Calculated properties

With r²SCAN+rVV10, we obtain for a rearranged form of bare monoclinic HfO2(001), after adsorbing 17.1 HF per nm² (1.05 nm² cell) (remark: a rebuilt layer, which a real surface needn't reach) a mean Bader charge before the modification (lifted surface Hf bonded to 6 F of the added atoms) of 2.63 e, a mean Bader charge after the modification (lifted surface Hf bonded to 6 F of the added atoms) of 2.90 e, a mean length of the intact back bonds to O before the modification (lifted surface Hf bonded to 6 F of the added atoms) of 1.920 Å and a mean length of the intact back bonds to O after the modification (lifted surface Hf bonded to 6 F of the added atoms) of 2.161 Å.